Computed values

crystal, space group, method, result
C13H13NOS, Pc, r²SCAN + SOC, magnitude of the valence-band spin splitting 0.00 meV; CB spin splitting 0.00 meV
ZnSnF6, Fm-3m, r²SCAN + SOC, magnitude of the valence-band spin splitting 0.00 meV; linear-in-k valence-band spin-splitting parameter 0.00 eV Å; CB spin splitting 0.00 meV; k-linear conduction-band spin-splitting coefficient 0.00 eV Å
SnSe, P21/m, r²SCAN + SOC, magnitude of the valence-band spin splitting 0.00 meV; linear-in-k valence-band spin-splitting parameter 0.00 eV Å; CB spin splitting 0.00 meV; k-linear conduction-band spin-splitting coefficient 0.00 eV Å
Li₂PbSiSeS₃, #8, r²SCAN + SOC, magnitude of the valence-band spin splitting 3 meV; linear-in-k valence-band spin-splitting parameter 0.10 eV Å; CB spin splitting 790 meV
Ba₆Sc₂Al₄O₁₅ (barium scandium aluminum oxide), #13, r²SCAN + SOC, magnitude of the valence-band spin splitting 0.00 meV; linear-in-k valence-band spin-splitting parameter 0.00 eV Å; CB spin splitting 0.00 meV; k-linear conduction-band spin-splitting coefficient 0.00 eV Å
cubic perovskite rubidium zinc fluoride, #221, r²SCAN + SOC, magnitude of the valence-band spin splitting 0.00 meV; linear-in-k valence-band spin-splitting parameter 0.00 eV Å; CB spin splitting 0.00 meV; k-linear conduction-band spin-splitting coefficient 0.00 eV Å
C₂₂H₁₈O₆, #5, r²SCAN + SOC, magnitude of the valence-band spin splitting 0.00 meV; CB spin splitting 0.00 meV
Ba₃BiN (barium bismuth nitride), #221, r²SCAN + SOC, magnitude of the valence-band spin splitting 0.00 meV; linear-in-k valence-band spin-splitting parameter 0.00 eV Å; CB spin splitting 0.00 meV; k-linear conduction-band spin-splitting coefficient 0.00 eV Å
YInSe₃ (yttrium indium selenide), #11, r²SCAN + SOC, magnitude of the valence-band spin splitting 0.00 meV; linear-in-k valence-band spin-splitting parameter 0.00 eV Å; CB spin splitting 0.00 meV; k-linear conduction-band spin-splitting coefficient 0.00 eV Å
Ba6N2Te3, R-3c, r²SCAN + SOC, magnitude of the valence-band spin splitting 0.00 meV; linear-in-k valence-band spin-splitting parameter 0.00 eV Å; CB spin splitting 0.00 meV; k-linear conduction-band spin-splitting coefficient 0.00 eV Å
TlCaHfF₇ (thallium calcium hafnium fluoride), #63, r²SCAN + SOC, magnitude of the valence-band spin splitting 0.00 meV; linear-in-k valence-band spin-splitting parameter 0.00 eV Å; CB spin splitting 0.00 meV; k-linear conduction-band spin-splitting coefficient 0.00 eV Å
peretaite (CaSb₄O₄(SO₄)₂(OH)₂·2H₂O), -, r²SCAN + SOC, magnitude of the valence-band spin splitting 0.00 meV; linear-in-k valence-band spin-splitting parameter 0.00 eV Å; CB spin splitting 0.00 meV; k-linear conduction-band spin-splitting coefficient 0.00 eV Å